- wurtzite AlSb, +2.4% biaxial strain in the (0001) plane: MACE-MPA-0 (machine-learned potential) energy relative to the unstrained structure 10.64 meV/atom, direction-averaged in-plane stress σip (positive for tension) 2.283 GPa
- trigonal TiO2 [P3121], +1.2% biaxial strain in the (0001) plane: PBEsol energy relative to the unstrained structure 1.036 meV/atom, direction-averaged in-plane stress σip (positive for tension) 0.815 GPa
- polar orthorhombic ZrO2, -3.6% biaxial strain in the (100) plane: PBE energy relative to the unstrained structure 36.84 meV/atom, direction-averaged in-plane stress σip (positive for tension) -13.60 GPa
- rock-salt NaBr [Fm-3m], +1.5% biaxial strain in the (111) plane, other dimensions held: PET-MAD-S 1.6 (machine-learned potential) energy relative to the unstrained structure 1.916 meV/atom, direction-averaged in-plane stress σip (positive for tension) 0.751 GPa
- LuGaO3 [P63/mmc], -1.6% biaxial strain in the (11-20) plane: PBE (remark: doubtful) energy relative to the unstrained structure 5.285 meV/atom
- tetragonal Cu2CN2 [I4/mmm], -2.25% biaxial strain in the (100) plane: WC energy relative to the unstrained structure 7.120 meV/atom, direction-averaged in-plane stress σip (positive for tension) -3.979 GPa
- hexagonal CsCdBr3 [P63/mmc], +5.4% shear strain between [11-20] and [1-100]: CHGNet 0.3.0 (machine-learned potential) energy relative to the unstrained structure 1.241 meV/atom, τ 0.211 GPa
- monoclinic Na4AuCuP2 [C2/m], +3% biaxial strain in the (100) plane: SevenNet-0 (machine-learned potential) energy relative to the unstrained structure 5.786 meV/atom, direction-averaged in-plane stress σip (positive for tension) 1.381 GPa
- tetragonal Fe2CoPd [P4/mmm], +3% shear strain between [100] and [001]: EAM (force field) energy relative to the unstrained structure 2.918 meV/atom, τ 2.498 GPa
- rhombohedral ScAlO3 [R32], +1.5% biaxial strain in the (10-10) plane: LDA energy relative to the unstrained structure 5.176 meV/atom, direction-averaged in-plane stress σip (positive for tension) 5.577 GPa
- PtCu [P4mm], -1.5% uniaxial strain along [100]: MEAM (force field) energy relative to the unstrained structure 1.487 meV/atom, uniaxial stress (tension positive) -2.419 GPa
- rhombohedral Be2Zn3S3Se2 [R3m], -0.75% biaxial strain in the (0001) plane: PBEsol energy relative to the unstrained structure 1.165 meV/atom, direction-averaged in-plane stress σip (positive for tension) -1.231 GPa
- cadmoselite (CdSe), +1.6% biaxial strain in the (0001) plane: PW91 energy relative to the unstrained structure 3.499 meV/atom, direction-averaged in-plane stress σip (positive for tension) 1.182 GPa
- trigonal In5GaPAs5 [P3m1], -0.75% biaxial strain in the (0001) plane: PBEsol energy relative to the unstrained structure 1.209 meV/atom, direction-averaged in-plane stress σip (positive for tension) -0.941 GPa
- cubic SrNbO3, -1.5% uniaxial strain along [110]: PET-OMAD-S (machine-learned potential) energy relative to the unstrained structure 1.561 meV/atom, uniaxial stress (tension positive) -2.551 GPa
- hexagonal YLaCl6 [P-6], +3% biaxial strain in the (0001) plane, other dimensions held: r2SCAN energy relative to the unstrained structure 7.910 meV/atom, direction-averaged in-plane stress σip (positive for tension) 1.754 GPa
- HfPtS4 [P2/m], +2% biaxial strain in the (100) plane: PET-MAD-S 1.6+D3(BJ) (machine-learned potential) energy relative to the unstrained structure 6.715 meV/atom, direction-averaged in-plane stress σip (positive for tension) 2.606 GPa
- AuCu I, +2% biaxial strain in the (001) plane: PBE (remark: doubtful: the k-mesh, or the interpolation on it, may be too coarse) energy relative to the unstrained structure 3.681 meV/atom, direction-averaged in-plane stress σip (positive for tension) 1.567 GPa
- wurtzite AlAs [P63mc], -1% biaxial strain in the (10-10) plane: PBE energy relative to the unstrained structure 2.115 meV/atom, direction-averaged in-plane stress σip (positive for tension) -1.433 GPa
- ScSbSeTe2, sheet, +1% biaxial strain in its plane: LDA energy relative to the unstrained structure 1.648 meV/atom, mean in-plane 2D stress (positive = tensile) 0.909 N/m
- trigonal SnSi5C6 [P3m1], +0.8% uniaxial strain along [0001]: MACE-MPA-0+D3(BJ) (machine-learned potential) energy relative to the unstrained structure 0.982 meV/atom, uniaxial stress (tension positive) 3.478 GPa
- rhombohedral Sc2YInO6 [R3], +1% biaxial strain in the (0001) plane: PET-OMAD-S (machine-learned potential) energy relative to the unstrained structure 2.327 meV/atom, direction-averaged in-plane stress σip (positive for tension) 3.057 GPa
- rhombohedral Ba2BiTaO6, -1% biaxial strain in the (0001) plane: MACE-MPA-0 (machine-learned potential) energy relative to the unstrained structure 2.307 meV/atom, direction-averaged in-plane stress σip (positive for tension) -2.246 GPa
- Pb6OTe5 [C2/m], -1.2% biaxial strain in the (001) plane: PBE energy relative to the unstrained structure 1.348 meV/atom, direction-averaged in-plane stress σip (positive for tension) -0.557 GPa
- monoclinic GeSi2O6 [C2], +1% uniaxial strain along [001]: rigid-ion Morse (force field) energy relative to the unstrained structure 0.325 meV/atom, uniaxial stress (tension positive) 0.758 GPa
- gray selenium (Se), +1.6% biaxial strain in the (10-10) plane: r2SCAN+D4 energy relative to the unstrained structure 1.968 meV/atom, direction-averaged in-plane stress σip (positive for tension) 0.754 GPa
- Ti2InC MAX phase, +2.25% uniaxial strain along [11-20], other dimensions held: PET-MAD-S 1.6 (machine-learned potential) energy relative to the unstrained structure 5.997 meV/atom, uniaxial stress (tension positive) 5.688 GPa
- hexagonal Mg2ZnO3 [P-6m2], +1.2% uniaxial strain along [1-100]: MACE-MPA-0 (machine-learned potential) energy relative to the unstrained structure 0.415 meV/atom, uniaxial stress (tension positive) 0.984 GPa
- cubic double perovskite Ba2YNbO6, +1.5% biaxial strain in the (001) plane: PET-MAD-S 1.6 (machine-learned potential) energy relative to the unstrained structure 6.323 meV/atom, direction-averaged in-plane stress σip (positive for tension) 4.347 GPa
- cubic LiAg7 [Fm-3m], -1.6% uniaxial strain along [110]: GFN1-xTB (tight binding) energy relative to the unstrained structure 0.880 meV/atom, uniaxial stress (tension positive) -1.126 GPa
- monoclinic Ta4WMo3N8 [C2/m], +2.25% biaxial strain in the (010) plane: r2SCAN (remark: doubtful) energy relative to the unstrained structure 21.71 meV/atom
- 8H-ZnS [P63mc], +3% uniaxial strain along [0001]: PET-OMAD-S (machine-learned potential) energy relative to the unstrained structure 6.391 meV/atom, uniaxial stress (tension positive) 3.584 GPa